Computed values

Calculations on SiBrCl* → SiCl* + Br* on the Si-terminated Mo3Si(110) surface with rev-vdW-DF2 yield a length of the breaking Si-Br bond in the transition state of 2.94 Å, a magnitude of the imaginary vibrational wavenumber at the saddle point, slab kept rigid of 140 cm-1, a total net Bader charge of the adsorbed species in the TS geometry of -0.49 e and a ZPE(TS) − ZPE(reactant state) of -0.02 eV.
With rev-vdW-DF2, we obtain for SiH3Br* → SiH3* + Br* on the Si-terminated NbSi2(10-12) surface (remark: it probably has a faster way to split) a length of the breaking Si-Br bond in the transition state of 2.67 Å, a magnitude of the imaginary vibrational wavenumber at the saddle point, slab kept rigid of 76 cm-1, a total net Bader charge of the adsorbed species in the TS geometry of -0.75 e and a ZPE(TS) − ZPE(reactant state) of -0.02 eV.
With rev-vdW-DF2, we obtain for the reaction SiBr* + H* → HBr* + Si* on Si/Ti-terminated C54-TiSi2(131) (axes a < b < c) (remark: the saddle is mainly another motion than the bond's breaking) a length of the breaking Si-Br bond in the transition state of 3.71 Å, a Br···H distance in the TS geometry (bond making) of 1.49 Å, a magnitude of the imaginary vibrational wavenumber at the saddle point, slab kept rigid of 240 cm-1, a total net Bader charge of the adsorbed species in the TS geometry of -0.27 e and a ZPE(TS) − ZPE(reactant state) of -0.03 eV.
Calculations on SiBrCl2* → SiCl2* + Br* on the Si-terminated tetragonal WSi2(112) surface with rev-vdW-DF2 (remark: the saddle is mainly another motion than the bond's breaking) yield a length of the breaking Si-Br bond in the transition state of 2.38 Å, a magnitude of the imaginary vibrational wavenumber at the saddle point, slab kept rigid of 6 cm-1, a total net Bader charge of the adsorbed species in the TS geometry of -0.44 e and a ZPE(TS) − ZPE(reactant state) of -0.02 eV.
Calculations on the decomposition of adsorbed SiBr2Cl to adsorbed SiBrCl and adsorbed Br on silicon-terminated TiSi(210) (indexed with b < c < a) with rev-vdW-DF2 yield a length of the breaking Si-Br bond in the transition state of 3.03 Å, a magnitude of the imaginary vibrational wavenumber at the saddle point, slab kept rigid of 74 cm-1, a total net Bader charge of the adsorbed species in the TS geometry of -0.84 e and a ZPE(TS) − ZPE(reactant state) of -0.01 eV.
Calculations on the decomposition of adsorbed SiBr4 to adsorbed SiBr3 and adsorbed Br on silicon-terminated HfSi(210) (indexed with b < c < a) with rev-vdW-DF2 yield a length of the breaking Si-Br bond in the transition state of 2.38 Å, a magnitude of the imaginary vibrational wavenumber at the saddle point, slab kept rigid of 52 cm-1, a total net Bader charge of the adsorbed species in the TS geometry of -0.42 e and a ZPE(TS) − ZPE(reactant state) of -0.02 eV.
With rev-vdW-DF2, we obtain for SiBr3I* → SiBr2I* + Br* on the Si-terminated tetragonal MoSi2(112) surface a length of the breaking Si-Br bond in the transition state of 3.36 Å, a magnitude of the imaginary vibrational wavenumber at the saddle point, slab kept rigid of 21 cm-1, a total net Bader charge of the adsorbed species in the TS geometry of -1.07 e and a ZPE(TS) − ZPE(reactant state) of 0.00 eV.